Crystal  Case  Method  Remark  Shortest bond from adsorbate H to surface Y [Å]  Shortest bond from adsorbate Si to surface O [Å]  Largest change in Si-H bond length on adsorption [Å]
SiH4 adsorbed on fluorinated bixbyite Y2O3(111), with 9.3 F per nm²  coverage 0.52 per nm², intact  r2SCAN+rVV10  one of several forms of this termination  2.30  1.85  0.077